Simulation summary

| Formula | Symmetry | Case | Theory | Elastic strain energy [meV atom⁻¹] | Average in-plane normal stress (+ tensile, − compressive) [GPa] |
|---|---|---|---|---|---|
| In3GaAl2N6 | P3m1 | +2.4% biaxial strain in the (11-20) plane | DFT-PBEsol | 13.98 | 7.204 |